Calculated properties

Q: What does HSE06 hybrid DFT give for Al2PBi [Pmc21]?
A: The calculated smallest direct gap is 0.949 eV.

Task: estimate the r2SCANh result for MgCd2S3 [P-3m1].
Answer: calculated smallest direct gap 2.608 eV

Q: What does GGA-PBEsol give for Mg4HgSSe4 [R3m]?
A: The calculated smallest direct gap is 0.791 eV.

Task: estimate the GGA-PBEsol result for KNO3 [R32].
Answer: calculated smallest direct gap 3.313 eV

Q: What does DD-r2SCANH give for HfZrN2O [I4mm] (uniaxial [110] strain of +1.5%, laterally clamped)?
A: The calculated smallest direct gap is 3.583 eV.

Task: estimate the DD-RSH-CAM result for Ga2Al2P3Sb [C2] (under 3 GPa pressure).
Answer: calculated smallest direct gap 1.740 eV

Task: estimate the HSE06 hybrid DFT result for CaPbWO6 [P312] (keeping the SrPbWO6 lattice).
Answer: calculated smallest direct gap 2.869 eV

Q: What does HSEsol give for MgHgZn3S5 [R3m]?
A: The calculated smallest direct gap is 1.877 eV.

Q: What does DD-r2SCANH give for ZnHfO3 [R3c] (on the lattice of ZnGeO3)?
A: The calculated smallest direct gap is 7.048 eV.

Task: estimate the HSE06 hybrid DFT result for CsHF [C2/m] (-0.75% strain applied along the [100] axis).
Answer: calculated smallest direct gap 7.345 eV

Task: estimate the DD-r2SCANH result for CdIn2GeO6 [R3].
Answer: calculated smallest direct gap 3.780 eV

Q: What does HSE06 hybrid DFT give for MgCd2S2Te [P3m1] (+4.5% (0001) biaxial strain)?
A: The calculated smallest direct gap is 1.237 eV, the energy relative to the unstrained cell is 29.37 meV/atom and the mean in-plane stress, positive in tension is 3.601 GPa.

Task: estimate the HISS result for BaB2PbO6 [R-3].
Answer: calculated smallest direct gap 5.384 eV

Q: What does GGA-PBEsol give for Sr2CdMoO6 [I4/m] (keeping the Sr2ZnMoO6 lattice)?
A: The calculated smallest direct gap is 2.353 eV.

Task: estimate the HSE06+D3(BJ) result for As3SbSe2Te4 [R3m].
Answer: calculated smallest direct gap 0.335 eV

Task: estimate the r2SCAN0 result for K3GeSe3 [C2/m].
Answer: calculated smallest direct gap 3.724 eV